First-principles data

* rutile (TiO2), complex of an interstitial hydrogen atom and an interstitial hydrogen atom, charge +1, spin 1/2, about C1 symmetry, nucleus: Ti with 6 O at 1.87 to 2.03 Å, 2.87 Å from the atom with the most spin: r2SCAN on HSE06 geometries (remark: hardly checked against measurements for such a metal; this charge is never the stable one; the orbital term is left out, and may be large; in a test radical the isotropic part was over 25% off the all-electron value) dipolar hyperfine constant T for ⁴⁷Ti (A∥ = a_iso + 2T) -1.49 MHz
* monoclinic HfO2 (#14), interstitial titanium atom, charge +1, spin 1/2, about Ci symmetry, nucleus: Ti with 6 O at 2.02 to 2.52 Å and 2 Hf at 2.51 Å, part of the defect and with the most spin: DD-PBE0 on HSE06 geometries (remark: transition-metal guests' couplings missed their lab check; the orbital term is left out, and may be large) dipolar hyperfine constant T for ⁴⁷Ti (A∥ = a_iso + 2T) -8.35 MHz
* wurtzite GaN (P63mc), interstitial Ti, charge +2, spin 1, about C3v symmetry, nucleus: Ti with 6 N at 2.12 to 2.34 Å and 6 Ga at 2.34 to 2.65 Å, part of the defect and with the most spin: PBEsol on HSE06 geometries (remark: transition-metal guests' couplings missed their lab check; the orbital term is left out, and may be large) dipolar hyperfine constant T for ⁴⁷Ti (A∥ = a_iso + 2T) 3.75 MHz
* β-Si3N4, substitutional titanium impurity at the silicon site, charge -1, spin 1/2, about Cs symmetry, nucleus: Ti with 4 N at 1.93 to 1.99 Å, part of the defect and with the most spin: PBEsol on HSE06 geometries (remark: transition-metal guests' couplings missed their lab check; the orbital term is left out, and may be large) dipolar hyperfine constant T for ⁴⁷Ti (A∥ = a_iso + 2T) -13.0 MHz